Simulation summary

Within LAK on r2SCAN geometries, an O atom (neighbours Zn at 1.98 Å (which has 4 O), Ga at 2.13 Å (4 O), In at 2.17 Å (5 O), In at 2.25 Å (5 O); 2.69 Å from the defect) at an O vacancy (charge +1; the missing O was bonded to 2 Ga and 1 Zn; nearest metals Ga at 1.8 Å, Zn at 2.1 Å, Ga at 2.5 Å, In at 3.4 Å and In at 3.7 Å) in a-InGaZnO4 at a low density of 5.24 g/cm³ (remark: a learned potential made the glass; this form is never the stable one in HSE06) is found to have a s-channel spin population in the atom's projector augmented-wave sphere of 0.008 electrons and an atomic p spin population (PAW sphere) of 0.061 electrons.